Simulation summary

AlGa2In4P7 (R3m, No. 160), V_P^0 (site 3 of 7), 42-atom supercell, elemental reference states / DFT-LDA (remark: doubtful: it includes the strain energy of another functional's geometry) / defect formation enthalpy ΔH_f: 2.63 eV
AlBa2Ga (R3m, No. 160), V_Ga^0, 28-atom supercell, elemental reference states / MACE-MPA-0 (machine-learned potential) / defect formation enthalpy ΔH_f: 1.87 eV
AlAs4In7P4 (Cmm2, No. 35), V_As^0 (next to 4 In), 32-atom supercell, elemental reference states / r²SCAN / defect formation enthalpy ΔH_f: 2.92 eV
Mg3Y3CuZnAl (P-6), neutral Al-on-Mg antisite, 27-atom cell, from the pure elements / MACE-MPA-0 (machine-learned potential) (remark: doubtful: it relaxed to a cell whose proportions differ from the given one's by over 8%) / defect formation enthalpy ΔH_f: -0.60 eV
Ga7P6Sb (R3m, No. 160), Sb_Ga^0 (site 4 of 7), 42-atom supercell, elemental reference states / HSE (remark: doubtful: it includes the strain energy of another functional's geometry) / defect formation enthalpy ΔH_f: 3.29 eV
Cl6K3Sc (R-3, No. 148), V_Cl^0, 30-atom supercell, elemental reference states / GGA-PBEsol / defect formation enthalpy ΔH_f: 3.97 eV
CaInPd (P31m, No. 157), V_Pd^0 (next to 3 Ca and 6 In), 27-atom supercell, elemental reference states / r2SCAN+SOC (remark: doubtful: it includes the strain energy of another functional's geometry) / defect formation enthalpy ΔH_f: 1.65 eV
Pd3AgCu2 (P-3m1), neutral Pd vacancy (next to 3 Ag, 3 Cu and 6 Pd), 54-atom cell, from the pure elements / r²SCAN / defect formation enthalpy ΔH_f: 1.56 eV
Ir3Ni5Si8 (Cm, No. 8), V_Ir^0 (6-fold site), 32-atom supercell, elemental reference states / GGA-PBEsol / defect formation enthalpy ΔH_f: 2.38 eV
Sc5Ir6Sn (C2/m), neutral Ir-on-Sc antisite (site 2 of 3), 24-atom cell, from the pure elements / r2SCAN+SOC (remark: doubtful: it includes the strain energy of another functional's geometry) / defect formation enthalpy ΔH_f: 3.45 eV
C2Nb2TiW (Pm, No. 6), Ti_i^0, 24-atom supercell, elemental reference states / rev-vdW-DF2 (remark: doubtful: it includes the strain energy of another functional's geometry) / defect formation enthalpy ΔH_f: 4.91 eV
Mo3N5TaW (P3m1, No. 156), V_N^0 (site 3 of 5), 40-atom supercell, elemental reference states / OFR2 (remark: doubtful: it includes the strain energy of another functional's geometry) / defect formation enthalpy ΔH_f: 2.46 eV
Ca6GeO8 (Fm-3m, No. 225), O_i^0, 30-atom supercell, elemental reference states / WC (remark: doubtful: it includes the strain energy of another functional's geometry) / defect formation enthalpy ΔH_f: 0.40 eV
Ga5In3Se8 (P3m1, No. 156), V_Se^0 (site 8 of 8), 64-atom supercell, elemental reference states / r2SCAN+D3(BJ)-ATM / defect formation enthalpy ΔH_f: 2.29 eV
BaCaGe2Rh2 (P4mm, No. 99), Rh_Ge^0 (site 1 of 2), 24-atom supercell, elemental reference states / MACE-MPA-0 (machine-learned potential) / defect formation enthalpy ΔH_f: 1.91 eV
GeSc4Se3 (I4/mmm, No. 139), V_Ge^0, 32-atom supercell, elemental reference states / N12 (remark: doubtful: it includes the strain energy of another functional's geometry) / defect formation enthalpy ΔH_f: 2.50 eV
Ba2Cd2Sb3 (C2/m, No. 12), V_Ba^0 (6-fold site), 28-atom supercell, elemental reference states / r2SCAN+SOC (remark: doubtful: it includes the strain energy of another functional's geometry) / defect formation enthalpy ΔH_f: 4.01 eV
Cu4Zn8Sn (C2/m), neutral Sn-on-Cu antisite, 26-atom cell, from the pure elements / HSE (remark: doubtful: it includes the strain energy of another functional's geometry) / defect formation enthalpy ΔH_f: 2.09 eV
Sr2RuRhO6 (R-3), neutral O vacancy, 30-atom cell, from the pure elements / SevenNet-l3i5+D3(BJ) (machine-learned potential) / defect formation enthalpy ΔH_f: 2.93 eV
NbPd6Zn (P4/mmm), neutral Pd vacancy (next to 4 Nb and 8 Pd), 32-atom cell, from the pure elements / PET-OMat-S (machine-learned potential) / defect formation enthalpy ΔH_f: 1.85 eV
O6RuSr3 (R-3, No. 148), V_O^0 (site 2 of 2), 40-atom supercell, elemental reference states / GGA-PBEsol / defect formation enthalpy ΔH_f: 2.51 eV
AsBiSr2Zn (P21/m, No. 11), Ar_i^0, 30-atom supercell, elemental reference states / GGA-PBEsol (remark: doubtful: it relaxed to a cell whose proportions differ from the given one's by over 8%) / defect formation enthalpy ΔH_f: 1.81 eV
AlIn3P4 (R-3m, No. 166), Al_i^0, 32-atom supercell, elemental reference states / SevenNet-0 (machine-learned potential) / defect formation enthalpy ΔH_f: 0.95 eV
BaGa4Pd2Rh (R-3m, No. 166), V_Ga^0 (13-fold site), 32-atom supercell, elemental reference states / r²SCAN / defect formation enthalpy ΔH_f: 1.44 eV